Computed values

When LiMnVF₆ (#102) is calculated with r2SCAN+U, the magnetization M is 0.00 μB/atom.
We ran r2SCAN+U on SrMo₂O₂(P₂O₇)₂ (#14) and found that its magnetization M is 0.00 μB/atom.
When AgAlCr4S8 (F-43m) is calculated with DFT-r2SCAN, the magnetization M is 0.00 μB/atom.
We ran r2SCAN+U on TaMoO₄ (#65) and found that its magnetization M is 0.00 μB/atom.
We ran r2SCAN+U on Sr₄Mn₃Ge₃O₁₅ (#176) and found that its magnetization M is 0.44 μB/atom.
We ran r2SCAN+U on BaMoF₅ (#15) and found that its magnetization M is 0.00 μB/atom.
When xifengite (Fe₅Si₃) is calculated with DFT-r2SCAN, the magnetization M is 0.00 μB/atom. Measurements on it find a saturation moment per atom of 0.606 μB (D8_8 (Mn5Si3 type), 0 K).
When Gd₅Y₃O₁₂ (#24) is calculated with DFT-r2SCAN, the magnetization M is 0.35 μB/atom.
When CsCrF₄ (#189) is calculated with r2SCAN+U, the magnetization M is 0.00 μB/atom.
We ran DFT-r2SCAN on Sr2Ru2O7 (Fd-3m) and found that its magnetization M is 0.02 μB/atom.
When U₂Ru₂Sn (#127) is calculated with DFT-r2SCAN, the magnetization M is 0.66 μB/atom.
When LiU₃O₈ (#38) is calculated with r2SCAN+U, the magnetization M is 0.00 μB/atom.